regular Si-Si bond near the SiO2/Si(001) interface, 0.2 Å into the amorphous SiO2 from interface 2, total charge 0, reaction: Si-Si + NH3 → Si-NH2 + H-Si / r²SCAN (remark: one path at one site in one model; the bonds that change differ from those named; not checked against measurements) / relative energy of the initial state (zero: separated neutral site and NH3 gas molecule): -0.19 eV / ΔE_TS vs. neutral site + NH3(g): 2.74 eV / energy change from the isolated neutral site and gaseous NH3 to the final state: 1.92 eV
oxygen vacancy near the interface between a HfO2/SiO2 stack and Si0.75Ge0.25(001) strained to the silicon lattice, 0.3 Å into the Si0.75Ge0.25 from interface 1, the upper (001) face of Si0.75Ge0.25 against SiO2, total charge 0, reaction: Si-Si + NH3 → Si-NH2 + H-Si / r2SCAN+rVV10 (remark: one path at one site in one model; not checked against measurements) / relative energy of the initial state (zero: separated neutral site and NH3 gas molecule): -2.12 eV / ΔE_TS vs. neutral site + NH3(g): 1.64 eV / energy change from the isolated neutral site and gaseous NH3 to the final state: 0.30 eV
regular hafnium-oxygen bond near the interface of amorphous HfO2 on amorphous SiO2, 2.1 Å into the amorphous HfO2 from interface 1, total charge 0, reaction: among the atoms of Hf-O + NH3, a step that breaks Hf-O, Hf-O, Hf-O, Hf-O, Hf-O, Hf-O, Hf-O and N-H and forms Hf-O, Hf-N, Hf-O and O-H / HSE06 (remark: one path at one site in one model; an end point may not be fully relaxed; not checked against measurements) / relative energy of the initial state (zero: separated neutral site and NH3 gas molecule): -0.08 eV / energy change from the isolated neutral site and gaseous NH3 to the final state: 2.40 eV
V_O near the a-SiO2/a-InGaZnO4 interface, model 2, 1.8 Å into the amorphous SiO2 from interface 1, total charge 0, reaction: Si-Si + NH3 → Si-NH2 + H-Si / RPBE (remark: one path at one site in one model; may include a change elsewhere in the stack; not checked against measurements) / relative energy of the initial state (zero: separated neutral site and NH3 gas molecule): 0.68 eV / energy change from the isolated neutral site and gaseous NH3 to the final state: -0.52 eV
an O vacancy near the interface of HfO2/SiO2 on Si(001), 0.3 Å into the Si from interface 1, the upper (001) face of Si against SiO2, total charge 0, reaction: Si-Si + NH3 → Si-NH2 + H-Si / RPBE (remark: one path at one site in one model; not checked against measurements) / relative energy of the initial state (zero: separated neutral site and NH3 gas molecule): -1.24 eV / ΔE_TS vs. neutral site + NH3(g): 2.58 eV / energy change from the isolated neutral site and gaseous NH3 to the final state: 1.38 eV